Calculated properties

ωB97M-V//ωB97X-D3(BJ) gives the gas-phase dissociation InCl2(dmp)⁻ → InCl2⁻ + dmp (dmp: 3-dimethylaminopropyl) (remark: not checked against measurements) a dissociation energy at 0 K of 0.94 eV.
ωB97M-V//ωB97X-D3(BJ) gives the gas-phase dissociation Ru(acac)2⁺ → Ru(acac)⁺ + acac (acac: acetylacetonato) (remark: not checked against measurements) a dissociation energy at 0 K of 4.41 eV.
ωB97M-V//ωB97X-D3(BJ) predicts that the gas-phase dissociation ZrF2(NMe2)2⁻ → ZrF2(NMe2) + NMe2⁻ (remark: not checked against measurements; the ion is at best metastable; a dipole-bound anion wouldn't show in this basis) has a dissociation energy at 0 K of 3.25 eV.
ωB97M-V//ωB97X-D3(BJ) gives the gas-phase dissociation AlCl(NMe2)2⁺ → AlCl(NMe2) + NMe2⁺ (remark: not checked against measurements; a ground state's spin is unsure; the ion is taken intact, though it has a lower isomer) a dissociation energy at 0 K of 4.87 eV.
ωB97M-V//ωB97X-D3(BJ) predicts that the gas-phase dissociation Mo(NtBu)2(NMe2)2⁻ → Mo(NtBu)(NMe2)2⁻ + NtBu (remark: not checked against measurements) has a dissociation energy at 0 K of 4.58 eV.
ωB97M-V//ωB97X-D3(BJ) predicts that the reaction ReF⁺(g) → Re⁺(g) + F(g) (remark: not checked against measurements; unsure, as CCSD(T) disagrees; includes a large, rough spin-orbit shift) has a dissociation energy at 0 K of 4.01 eV.
ωB97M-V//ωB97X-D3(BJ) gives the Br⁻ + RuBr(CO)3 dissociation channel of isolated RuBr2(CO)3⁻ (remark: not checked against measurements) a dissociation energy at 0 K of 1.93 eV.
ωB97M-V//ωB97X-D3(BJ) gives the gas-phase unimolecular decomposition of the HfCl3(NCO) cation to HfCl2(NCO) + Cl⁺ (remark: not checked against measurements) a dissociation energy at 0 K of 7.19 eV.
ωB97M-V//ωB97X-D3(BJ) predicts that the gas-phase dissociation CF3CH=CF2⁺ → CF2=CH + CF3⁺ (parent molecule: 1,1,3,3,3-pentafluoropropene) (remark: not checked against measurements) has a dissociation energy at 0 K of 3.17 eV.
ωB97M-V//ωB97X-D3(BJ) predicts that the gas-phase unimolecular decomposition of the PO2Cl cation to PO2 + Cl⁺ (remark: not checked against measurements) has a dissociation energy at 0 K of 4.43 eV.
ωB97M-V//ωB97X-D3(BJ) gives the gas-phase dissociation Rh(C5Me5)(cod)⁺ → Rh(C5Me5)⁺ + cod (cod: 1,5-cyclooctadiene) (remark: not checked against measurements) a dissociation energy at 0 K of 3.24 eV.
ωB97M-V//ωB97X-D3(BJ) gives the gas-phase dissociation dmp⁻ → (CH3)2NCH2CH2CH + H⁻ (parent molecule: 3-dimethylaminopropyl radical) (remark: not checked against measurements; a ground state's spin is unsure) a dissociation energy at 0 K of 3.90 eV.